SiBCN (amorphous, 8 at% H, model formula Si28B24N54C8H10), reaction B-N + HBr → B-Br + H-N of one molecule with one B-N bond, at one 1.44 Å bond picked as typical, with the attacked B bonded to 2 N and 1 C, and the leaving N to 2 B and 1 Si at angles of 98° and 129° to the bond, in the product by r2SCAN+rVV10 (remark: the glass is a bond-switching model; the attacked bond doesn't fully break) → Bader charge on B at the site of attack 2.04 e, Bader charge q(N) of the leaving atom -1.97 e, Bader effective charge of the Br atom originating from the molecule -0.58 e, net Bader charge on the transferring H 0.42 e
sp²-bonded a-BN, reaction B-N + H2S → B-SH + H-N of one molecule with one B-N bond, product side, one reacting bond of 1.41 Å picked for a low-energy TS, attacked B centre bearing 3 N, departing N bearing 3 B at 112° and 123° to the reacting bond by r2SCAN+rVV10 (remark: the glass is a bond-switching model; other bonds change too; the attacked bond doesn't fully break) → Bader charge on B at the site of attack 2.12 e, Bader charge q(N) of the leaving atom -1.95 e, Bader effective charge of the S atom originating from the molecule -0.51 e, net Bader charge on the transferring H 0.41 e
borosilicate glass with an atomic ratio B:Si = 4:15 (modeled as Si30B8O72), reaction B-O + HCl → B-Cl + H-O of one molecule with one B-O bond, transition-state structure at a typical bond of length 1.37 Å, where the B under attack has 3 O neighbors and the departing O has 1 B and 1 Si, at 131° to the bond by r2SCAN+rVV10 (remark: the glass is a bond-switching model; the highest of 2 saddles) → Bader charge on B at the site of attack 2.36 e, Bader charge q(O) of the leaving atom -1.54 e, Bader effective charge of the Cl atom originating from the molecule -0.65 e, net Bader charge on the transferring H 0.64 e